{"compound": "HfN4Nb2Zr", "space_group": "#10", "system": "biaxially strained by +1.6% in the (001) plane", "method": "DFT (PBEsol)", "lattice constant a [Å]": 5.524, "lattice constant b [Å]": 3.201, "lattice constant c [Å]": 5.394, "density [g/cm³]": 9.486, "mean distance to the nearest neighbour [Å]": 2.229, "shortest distance from Hf to its first shell of neighbours [Å]": 2.220}
{"compound": "graphite (carbon)", "space_group": "#194", "system": "biaxially strained by -1% in the (0001) plane", "method": "r2SCAN+rVV10", "lattice constant a [Å]": 2.433, "lattice constant c [Å]": 6.656, "density [g/cm³]": 2.339, "mean distance to the nearest neighbour [Å]": 1.405, "shortest distance from C to its first shell of neighbours [Å]": 1.405, "longest distance from C to its first shell of neighbours [Å]": 1.405, "measured": "unstrained C (graphite 2H, P63/mmc): a = 2.46, c = 6.7 Å; unstrained C (hexagonal diamond (lonsdaleite, 2H), P63/mmc): density 3.52 g/cm³ (theoretical density from lattice constants)"}
{"compound": "O2SnZn", "space_group": "#11", "method": "PBE+D3(BJ)", "lattice constant a [Å]": 4.809, "lattice constant b [Å]": 3.436, "lattice constant c [Å]": 7.395, "density [g/cm³]": 5.959, "mean distance to the nearest neighbour [Å]": 2.050, "β of the conventional cell [°]": 99.81}
{"compound": "NbSi4TiW2", "space_group": "#25", "system": "+2.4% uniaxial strain parallel to [100]", "method": "DFT (PBE)", "lattice constant a [Å]": 3.089, "lattice constant b [Å]": 7.696, "lattice constant c [Å]": 5.180, "density [g/cm³]": 8.371, "mean distance to the nearest neighbour [Å]": 2.578, "shortest distance from Si to its first shell of neighbours [Å]": 2.550}
{"compound": "C2GeSn3", "space_group": "#119", "system": "-1% uniaxial strain parallel to [110]", "method": "DFT (PBEsol)", "lattice constant a [Å]": 3.783, "lattice constant c [Å]": 16.29, "density [g/cm³]": 6.450, "mean distance to the nearest neighbour [Å]": 2.284, "shortest distance from C to its first shell of neighbours [Å]": 2.225, "longest distance from C to its first shell of neighbours [Å]": 2.244}
{"compound": "In5AlAs6", "space_group": "P3m1", "method": "DFT-LDA", "lattice constant a [Å]": 4.223, "lattice constant c [Å]": 20.70, "density [g/cm³]": 5.457, "mean distance to the nearest neighbour [Å]": 2.568, "shortest distance from In to its first shell of neighbours [Å]": 2.599, "longest distance from In to its first shell of neighbours [Å]": 2.625}
{"compound": "MoO6W", "space_group": "#25", "system": "biaxially strained by -2.4% in the (001) plane", "method": "DFT (PBE)", "lattice constant a [Å]": 3.700, "lattice constant b [Å]": 7.354, "lattice constant c [Å]": 4.221, "density [g/cm³]": 5.433, "mean distance to the nearest neighbour [Å]": 1.803, "shortest distance from W to its first shell of neighbours [Å]": 1.744}
{"compound": "B2 IrAl", "space_group": "Pm-3m", "system": "at 2 GPa", "method": "DFT (r2SCAN)", "lattice constant a [Å]": 2.986, "density [g/cm³]": 13.67, "mean distance to the nearest neighbour [Å]": 2.586, "shortest distance from Ir to its first shell of neighbours [Å]": 2.586, "longest distance from Ir to its first shell of neighbours [Å]": 2.586, "change in volume [%]": -0.771, "measured": "IrAl (B2, Pm-3m) at ambient pressure: a = 2.977 Å; IrAl (Pm-3m) at ambient pressure: density 13.709 g/cm³ (X-ray)"}
{"compound": "HfO4Sn", "space_group": "#65", "system": "biaxially strained by +1% in the (001) plane", "method": "DFT (PBEsol)", "lattice constant a [Å]": 6.842, "lattice constant b [Å]": 6.893, "lattice constant c [Å]": 3.175, "density [g/cm³]": 8.012, "mean distance to the nearest neighbour [Å]": 2.076, "shortest distance from Sn to its first shell of neighbours [Å]": 2.082}
{"compound": "N6TaW4Zr", "space_group": "#156", "system": "biaxially strained by +1% in the (0001) plane", "method": "DFT (PBEsol)", "lattice constant a [Å]": 2.952, "lattice constant c [Å]": 16.62, "density [g/cm³]": 14.45, "mean distance to the nearest neighbour [Å]": 2.163, "shortest distance from Ta to its first shell of neighbours [Å]": 2.203, "longest distance from Ta to its first shell of neighbours [Å]": 2.206}
{"compound": "AgBiO2", "space_group": "C2/m", "system": "+2.4% uniaxial strain along [001]", "method": "DFT (PBEsol)", "lattice constant a [Å]": 12.34, "lattice constant b [Å]": 3.515, "lattice constant c [Å]": 6.772, "density [g/cm³]": 7.970, "mean distance to the nearest neighbour [Å]": 2.065, "shortest distance from Ag to its first shell of neighbours [Å]": 2.019}
{"compound": "β-Sn-type indium(III) antimonide", "system": "biaxially strained by +0.5% in the (001) plane", "method": "DFT (r2SCAN)", "lattice constant a [Å]": 5.882, "lattice constant c [Å]": 3.208, "density [g/cm³]": 7.078, "mean distance to the nearest neighbour [Å]": 3.048, "shortest distance from Sb to its first shell of neighbours [Å]": 3.048, "longest distance from Sb to its first shell of neighbours [Å]": 3.208, "measured": "unstrained InSb (cubic, F-43m): density 5.775 g/cm³ (300 K)"}
{"compound": "Al3P2As", "space_group": "P3m1", "system": "+0.5% uniaxial strain along [0001]", "method": "DFT (PBEsol)", "lattice constant a [Å]": 3.913, "lattice constant c [Å]": 9.643, "density [g/cm³]": 2.828, "mean distance to the nearest neighbour [Å]": 2.386, "shortest distance from P to its first shell of neighbours [Å]": 2.375, "longest distance from P to its first shell of neighbours [Å]": 2.388}
{"compound": "GdGe3Ni", "space_group": "#10", "method": "PBE+U", "lattice constant a [Å]": 4.133, "lattice constant b [Å]": 4.124, "lattice constant c [Å]": 11.07, "β of the conventional cell [°]": 100.7}
{"compound": "NbS4V", "system": "ultrathin sheet, uniaxial ε = -2% along the shortest lattice translation", "method": "DFT (PBE)", "lattice constant a [Å]": 3.216, "lattice constant b [Å]": 5.703, "mean distance to the nearest neighbour [Å]": 2.407, "height between the outermost atoms [Å]": 3.117, "shortest distance from S to its first shell of neighbours [Å]": 2.390, "longest distance from S to its first shell of neighbours [Å]": 2.459}
{"compound": "C6Si5Sn", "space_group": "#8", "system": "biaxially strained by -1.2% in the (001) plane", "method": "DFT (PBEsol)", "lattice constant a [Å]": 16.25, "lattice constant b [Å]": 3.120, "lattice constant c [Å]": 5.505, "density [g/cm³]": 4.164, "mean distance to the nearest neighbour [Å]": 1.886, "shortest distance from Si to its first shell of neighbours [Å]": 1.818}
{"compound": "Hf2Ti3N5", "space_group": "Immm", "system": "-1.5% biaxial strain in the (010) plane", "method": "DFT (PBEsol)", "lattice constant a [Å]": 3.021, "lattice constant b [Å]": 4.372, "lattice constant c [Å]": 15.07, "density [g/cm³]": 9.523, "mean distance to the nearest neighbour [Å]": 2.108, "shortest distance from Hf to its first shell of neighbours [Å]": 2.149}
{"compound": "H2KLiTe2", "space_group": "#6", "system": "-1.6% uniaxial strain parallel to [001]", "method": "DFT (PBE)", "lattice constant a [Å]": 4.811, "lattice constant b [Å]": 5.243, "lattice constant c [Å]": 7.057, "density [g/cm³]": 2.929, "mean distance to the nearest neighbour [Å]": 2.024, "shortest distance from Li to its first shell of neighbours [Å]": 2.341}
{"compound": "CuO8Rh4Zn", "space_group": "#216", "system": "biaxially strained by -3.6% in the (111) plane", "method": "DFT (PBE)", "lattice constant a [Å]": 8.535, "density [g/cm³]": 7.171, "mean distance to the nearest neighbour [Å]": 2.011, "shortest distance from Zn to its first shell of neighbours [Å]": 1.985, "longest distance from Zn to its first shell of neighbours [Å]": 2.010}
{"compound": "Co4Sn7Ti4", "space_group": "#139", "method": "DFT (PBE)", "lattice constant a [Å]": 13.89, "lattice constant c [Å]": 5.449}
{"compound": "L10 NiPt", "space_group": "#123", "method": "DFT (PBE)", "lattice constant a [Å]": 2.720, "lattice constant c [Å]": 3.624, "density [g/cm³]": 15.72, "mean distance to the nearest neighbour [Å]": 2.642, "shortest distance from Pt to another atom [Å]": 2.642}
{"compound": "GaInSb2", "space_group": "#156", "system": "biaxially strained by +1% in the (0001) plane", "method": "DFT-LDA", "lattice constant a [Å]": 4.454, "lattice constant c [Å]": 7.259, "density [g/cm³]": 5.701, "mean distance to the nearest neighbour [Å]": 2.684, "shortest distance from Sb to its first shell of neighbours [Å]": 2.638, "longest distance from Sb to its first shell of neighbours [Å]": 2.801}
{"compound": "Ga4PbSn3", "space_group": "#121", "system": "1.5 GPa", "method": "DFT (PBEsol)", "lattice constant a [Å]": 7.694, "lattice constant c [Å]": 6.106, "density [g/cm³]": 7.737, "mean distance to the nearest neighbour [Å]": 2.805, "shortest distance from Sn to its first shell of neighbours [Å]": 2.782, "longest distance from Sn to its first shell of neighbours [Å]": 3.053}
{"compound": "Mn2Ni4PdPt", "space_group": "#47", "method": "DFT (PBEsol)", "lattice constant a [Å]": 3.625, "lattice constant b [Å]": 3.653, "lattice constant c [Å]": 7.279, "density [g/cm³]": 11.13, "mean distance to the nearest neighbour [Å]": 2.567}
{"compound": "Mo4S5Te3", "space_group": "#6", "method": "PBE+D3(BJ)", "lattice constant a [Å]": 5.658, "lattice constant b [Å]": 3.276, "lattice constant c [Å]": 12.84, "density [g/cm³]": 6.466, "mean distance to the nearest neighbour [Å]": 2.482, "β of the conventional cell [°]": 90.09}
{"compound": "bismuth(III) telluride", "space_group": "#166", "system": "biaxially strained by -0.5% in the (0001) plane", "method": "PBE+D3(BJ)", "lattice constant a [Å]": 4.361, "lattice constant c [Å]": 30.30, "density [g/cm³]": 7.992, "mean distance to the nearest neighbour [Å]": 3.098, "shortest distance from Te to its first shell of neighbours [Å]": 3.064, "longest distance from Te to its first shell of neighbours [Å]": 3.233, "measured": "unstrained Bi2Te3 (R-3m): a = 4.38, c = 30.57 Å; unstrained Bi2Te3 (tetradymite structure, R-3m): density 7.86 g/cm³ (from X-ray cell)"}
{"compound": "In6WO12", "space_group": "R-3", "method": "DFT (PBEsol)", "lattice constant a [Å]": 9.500, "lattice constant c [Å]": 8.938, "density [g/cm³]": 7.592, "mean distance to the nearest neighbour [Å]": 2.020, "shortest distance from W to its first shell of neighbours [Å]": 1.932, "longest distance from W to its first shell of neighbours [Å]": 1.932, "measured": "a = 9.48, c = 8.941 Å (rhombohedral, powder, X-ray diffraction)"}
{"compound": "YScTaNbO8", "space_group": "P2", "method": "DFT (r2SCAN)", "lattice constant a [Å]": 4.985, "lattice constant b [Å]": 5.658, "lattice constant c [Å]": 5.183, "density [g/cm³]": 6.095, "mean distance to the nearest neighbour [Å]": 1.960, "β of the conventional cell [°]": 93.27}
{"compound": "As5Ga8Sb3", "space_group": "#8", "system": "+1.5% uniaxial strain parallel to [001]", "method": "DFT (PBE)", "lattice constant a [Å]": 13.86, "lattice constant b [Å]": 4.179, "lattice constant c [Å]": 14.74, "density [g/cm³]": 5.124, "mean distance to the nearest neighbour [Å]": 2.529, "shortest distance from As to its first shell of neighbours [Å]": 2.474}
{"compound": "AlCuMnZn", "space_group": "#99", "method": "DFT (PBE)", "lattice constant a [Å]": 2.756, "lattice constant c [Å]": 6.955, "density [g/cm³]": 6.629, "mean distance to the nearest neighbour [Å]": 2.601, "shortest distance from Al to its first shell of neighbours [Å]": 2.596, "longest distance from Al to its first shell of neighbours [Å]": 2.756}
{"compound": "C14 Laves phase Fe2Nb", "system": "ferromagnetic", "method": "DFT (PBE)", "lattice constant a [Å]": 4.800, "lattice constant c [Å]": 7.847, "density [g/cm³]": 8.680, "mean distance to the nearest neighbour [Å]": 2.529, "measured": "Fe2Nb (C14 Laves, P63/mmc): a = 4.838, c = 7.885 Å (powder XRD)"}
{"compound": "delta3-molybdenum mononitride", "method": "DFT (PBEsol)", "lattice constant a [Å]": 5.684, "lattice constant c [Å]": 5.620, "density [g/cm³]": 9.289, "mean distance to the nearest neighbour [Å]": 2.131, "shortest distance from Mo to its first shell of neighbours [Å]": 2.117, "longest distance from Mo to its first shell of neighbours [Å]": 2.203, "measured": "a = 5.725, c = 5.608 Å (hexagonal, superstructure cell with doubled axes); MoN (hexagonal): density 9.18 g/cm³ (theoretical (full) density)"}